{"compound": "clean α-Al₂O₃(0001)", "system": "Cl atom (bonded to Al of the surface) of reacted Cl2 (split into Cl (on O) and Cl (on Al)), adsorption density 0.73 nm⁻²", "method": "r2SCAN+rVV10", "remark": "other products may be lower", "r(Cl_ads–Al_surf) [angstrom]": 2.13, "height h above the top non-H atom of the adsorbate-free slab [angstrom]": 2.6}
{"compound": "an isolated pair of neutral Be and Zr atoms", "system": "lowest electronic state found, head-on collision, by centre-of-mass energy", "method": "scalar-relativistic CCSD(T)", "remark": "not checked against measurements", "distance of closest approach at 1000 eV [angstrom]": 0.3495, "distance of closest approach at 3000 eV [angstrom]": 0.206}
{"compound": "a-InGaZnO (In:Ga:Zn = 2:1:3)", "system": "Zn atom (bonded to 4 O; 3.55 Å from the defect) at an O vacancy (charge +2; the missing O was bonded to 2 In and 1 Zn; nearest metals Zn at 2.1 Å, In at 2.2 Å, In at 2.3 Å, In at 3.3 Å and Zn at 3.5 Å)", "method": "DFT (r2SCAN)", "remark": "not checked against measurements; a learned potential made the glass; without the cell's charged background, about 0.2 eV higher per unit of positive charge; with the core hole its sign may differ", "initial-state Zn 1s core-level binding energy shift relative to the Zn average in the defect-free film [eV]": 0.43, "initial-state zinc 1s core-electron binding energy minus that of the same atom without the defect [eV]": 0.16}
{"compound": "CH₃C(O)O* + O* -> CH₂C(O)O* + OH* on Rh (111)", "method": "rev-vdW-DF2", "TS C···H distance (bond cleavage) [angstrom]": 1.84, "H-O bond length in the transition state (forming bond) [angstrom]": 1.03, "absolute value of the transition-state imaginary frequency, frozen slab [1/cm]": 205, "net Bader charge of the adsorbate at the transition state [e]": -1.26, "zero-point vibrational energy correction to the forward reaction barrier [eV]": -0.11}
{"compound": "amorphous InGaZnO4 with 6.9 OH per nm²", "system": "Ti atom (bonded to 4 N, and to O of the surface) of intact adsorbed Ti(NMe2)4, coverage 0.86 per nm²", "method": "HSE06 ΔSCF on r2SCAN+rVV10 geometries", "remark": "not checked against measurements; one small patch, and a learned potential made the glass; the surface is metastable, as it has a lower form; less sure for a transition metal in a compound", "core-level Ti 2p3/2 binding-energy shift (relative to Ti bonded to 4 N in gaseous Ti(NMe2)4) [eV]": 0.19}
{"compound": "gas-phase dissociation of the weakly bound complex CH₂ClI⁻ into CHClI and H⁻", "method": "ωB97M-V//ωB97X-D3(BJ)", "remark": "not checked against measurements", "0 K dissociation energy [eV]": 4.49}
{"compound": "Ru(0001) with a (2×2) overlayer of 0.25 ML O in hcp hollow sites", "system": "bis(cyclopentadienyl)ruthenium adsorbed, 1.01 nm² periodic slab, gas held at 10 Pa", "method": "transition-state theory on rev-vdW-DF2//r2SCAN+rVV10", "remark": "not checked against measurements", "log10 θeq of the intact molecule at 250 °C, neglecting reactions": -4.7}
{"compound": "Mo(110) (clean surface)", "system": "bis(ethylbenzene)molybdenum adsorbed on a full inhibitor layer of butanethiol (bound by BuSH → C4H9S* + ½ H2; 5.9 per nm²), less one molecule per cell,, 1.54 nm² periodic slab, gas held at 10 Pa", "method": "transition-state theory on rev-vdW-DF2//r2SCAN+rVV10", "remark": "not checked against measurements; a structure isn't fully relaxed; with estimated vibrations", "log10 θeq of the intact molecule at 250 °C, neglecting reactions": -10.1}
{"compound": "a-InGaZnO (In:Ga:Zn = 4:1:1)", "system": "O atom (bonded to 3 In; 3.76 Å from the defect) at interstitial H (charge -1; as H on metal; nearest metals Zn at 1.7 Å, Ga at 1.7 Å, Zn at 2.3 Å, Zn at 2.7 Å and Ga at 3.1 Å)", "method": "DFT (r2SCAN)", "remark": "such values missed their lab check; a learned potential made the glass; usually not the lowest form at this charge", "¹⁷O C_Q [MHz]": 4.07, "EFG asymmetry parameter η": 0.76}
{"compound": "BPSG (Si₂₈B₆P₄O₇₅ model, Si:B:P = 14:3:2)", "system": "one HCl molecule", "method": "r2SCAN on r2SCAN+rVV10 geometries", "remark": "not checked against measurements; the glass is a bond-switching model; for the intact gas, which may also react with the glass", "dissolution energy at the most favourable site (referenced to the free gas, negative for binding, 5-cell median) [eV]": -0.30}
{"compound": "bulk Ga₀.₆₇Sc₀.₃₃N in the wurtzite structure", "system": "ordered alloy with zigzag chains of the rarer cation, stress-free", "method": "PBEsol on r2SCAN+rVV10 geometries", "remark": "not checked against measurements", "optical permittivity normal to (0001)": 6.32}
{"compound": "gaseous CH2FCl⁺", "system": "doublet, cation of: chlorofluoromethane", "method": "ωB97X-D3(BJ)", "F Hirshfeld spin population": 0.04, "Cl Hirshfeld spin population": 0.72}
{"compound": "B2 LaZn", "method": "RPBE", "remark": "the lattice has imaginary phonons at 295 K in one or more functionals", "lattice parameter a [angstrom]": 3.814, "lab value": "a = 3.75 Å (B2 (CsCl type))"}
{"compound": "Si(SiH₃)₂(OH)–GeH₃ + H2O (aqueous Si–Ge cleavage, SiGe cluster model)", "system": "microsolvated by 3 additional waters, in pure water, direct adduct-free channel", "method": "PBE0-D3(BJ)/SMD//B3LYP-D4", "remark": "this method missed its lab check; the change with temperature is unreliable; ωB97M-V's barriers for Ge and SiGe are far above those from measured etch rates", "log10 of the Eyring rate constant per bond (s⁻¹) in pure water at 80 °C": 0.7, "log10 of the Eyring rate constant per bond (s⁻¹) in pure water at 160 °C": 1.5}
{"compound": "hydroxylated monoclinic ZrO2(-111), with 4.5 bridging OH per nm²", "system": "band of the symmetric Si-C stretch of CH3 bonded to Si (one mode per cell) at the reacting site after the step O-H* + SiMe3(NMe2) → O-SiMe3* + HNMe2, 1.3 nm² cell", "method": "DFT (PBEsol)", "remark": "such values missed their lab check in r2SCAN+rVV10; the product may have lower forms", "harmonic vibrational wavenumber ν̃ [1/cm]": 608}
{"compound": "[Al(H₂O)₆]³⁺ + NH₂OH ⇌ [Al(NH₂OH)(H₂O)₅]³⁺ + H₂O in water", "system": "ligand, in any protonation state: hydroxylamine", "method": "ωB97M-V/C-PCM//B3LYP-D4 with no outer waters", "remark": "the same calculation in ωB97M-V/SMD missed its lab check", "base-10 logarithm of the binding constant K at 25 °C": 6.8}